## monoclinic La$_{2}$Cu$_{7}$Ga$_{3}$ (space group #10)
r2SCAN results
absorptive part of the interband relative permittivity at 3 eV: 9.7
absorptive part of the interband relative permittivity at 5 eV: 9.0

## triclinic AgCu$_{2}$GeF$_{8}$ (space group #2)
r2SCAN+U results
avg. Bader vol. (Ag): 20.4 Å³
avg. Bader vol. (Cu): 11.9 Å³
avg. Bader vol. (Ge): 5.5 Å³
avg. Bader vol. (F): 13.4 Å³

## cubic Rb$_{2}$LiInBr$_{6}$ (space group #225)
r2SCAN+rVV10 shifted to the HSE06 gap results
long-wavelength refractive index: 1.84
optical dielectric constant: 3.39
RI at 589 nm: 1.89
Abbe number V$_{d}$: 21
optical absorption edge at 1 μm⁻¹ (direct transitions only): 3.35 eV
computed absorption threshold measured from the band-gap energy: 0.49 eV

## rhombohedral Tl$_{4}$La$_{3}$NpS$_{8}$ (space group #166)
r2SCAN+rVV10 shifted to the HSE06 gap results
long-wavelength refractive index: 2.52
optical dielectric constant: 6.36
RI at 589 nm: 2.73
long-wavelength birefringence: 0.051
birefringence at a wavelength of 589 nm: 0.138
optical absorption edge at 1 μm⁻¹ (direct transitions only): 2.44 eV

## LiAgPb2F6 (space group R-3)
r2SCAN results
electron occupation of the 4d subshell per silver atom: 9.9
silver 4d band centre (filled states only, valence band top at zero): -0.86 eV
electron occupation of the 6s subshell per lead atom: 1.8
lead 6s band centre (filled states only, valence band top at zero): -5.33 eV
electron occupation of the 6p subshell per lead atom: 0.8
lead 6p band centre (filled states only, valence band top at zero): -3.72 eV

## tetragonal LuBi$_{2}$O$_{4}$I (space group #123)
r2SCAN results
electric field gradient (EFG) V$_{zz}$ at lutetium nuclei: -1.41 ×10²¹ V/m²
asymmetry parameter η of the Lu EFG tensor: 0.00
magnitude of the Lu quadrupole coupling constant: 119 MHz
maximum lutetium nuclear quadrupole resonance (NQR) frequency: 25.5 MHz
electric field gradient (EFG) V$_{zz}$ at bismuth nuclei: -22.3 ×10²¹ V/m²
asymmetry parameter η of the Bi EFG tensor: 0.00

## tetragonal Fe$_{4}$Ni$_{15}$Ru (space group #123)
r2SCAN results
computed band-gap energy: 0.00 eV

## BaRh2Si2 (space group Fddd)
r2SCAN results
electron occupation of the 5p subshell per barium atom: 6.0
mean energy of the filled barium 5p states measured from the Fermi level: -13.64 eV
electron occupation of the 4d subshell per rhodium atom: 8.5
mean energy of the filled rhodium 4d states measured from the Fermi level: -3.33 eV
electron occupation of the 3p subshell per silicon atom: 2.9
mean energy of the filled silicon 3p states measured from the Fermi level: -3.53 eV

## orthorhombic LaNiAl$_{4}$ (space group #51)
r2SCAN results
electronic density of states at the Fermi level N(E$_{F}$): 0.60 per eV per atom

## monoclinic Tl$_{2}$MgSn$_{2}$S$_{6}$ (space group #12)
r2SCAN+rVV10 results
electron occupation of the 6s subshell per thallium atom: 1.9
thallium 6s band centre (filled states only, valence band top at zero): -4.36 eV
electron occupation of the 6p subshell per thallium atom: 0.9
electron occupation of the 5s subshell per tin atom: 1.2
tin 5s band centre (filled states only, valence band top at zero): -8.21 eV
electron occupation of the 5p subshell per tin atom: 2.0

## monoclinic Ca$_{2}$Au$_{2}$Ge (space group #15)
r2SCAN results
heat of formation: -0.74 eV atom⁻¹

## rhombohedral Y$_{3}$Rh$_{7}$Zn$_{2}$ (space group #166)
r2SCAN results
ħω_p: 2.30 eV
root-mean-square Fermi velocity: 2.28 ×10⁵ m/s
λ × ρ$_{0}$: 23.9 ×10⁻¹⁶ Ω m²
minimum plasma frequency: 1.98 eV
max. plasma freq.: 2.44 eV
product of resistivity and electron mean free path along the most favourable axis: 20.9 ×10⁻¹⁶ Ω m²

## monoclinic Nb$_{3}$TeS (space group #11)
r2SCAN results
avg. Bader vol. (Nb): 16.4 Å³
avg. Bader vol. (Te): 31.3 Å³
avg. Bader vol. (S): 20.8 Å³

## hexagonal Mn$_{3}$Fe$_{2}$Ge$_{3}$ (space group #193)
r2SCAN results
ħω_p: 3.12 eV
root-mean-square Fermi velocity: 3.39 ×10⁵ m/s
λ × ρ$_{0}$: 20.3 ×10⁻¹⁶ Ω m²
minimum plasma frequency: 2.83 eV
max. plasma freq.: 3.63 eV
product of resistivity and electron mean free path along the most favourable axis: 14.4 ×10⁻¹⁶ Ω m²

## tetragonal PbCdIn$_{2}$Cl$_{6}$ (space group #99)
r2SCAN+rVV10 results
indium 5s band centre (filled states only, valence band top at zero): -1.95 eV
electron occupation of the 5p subshell per indium atom: 0.7
electron occupation of the 3p subshell per chlorine atom: 5.5
chlorine 3p band centre (filled states only, valence band top at zero): -2.24 eV

## orthorhombic Ba$_{2}$ZnSnTe$_{5}$ (space group #36)
r2SCAN+rVV10 results
ħω_p: 2.13 eV
root-mean-square Fermi velocity: 5.33 ×10⁵ m/s
λ × ρ$_{0}$: 63.3 ×10⁻¹⁶ Ω m²
minimum plasma frequency: 0.27 eV
max. plasma freq.: 2.66 eV
product of resistivity and electron mean free path along the most favourable axis: 41.3 ×10⁻¹⁶ Ω m²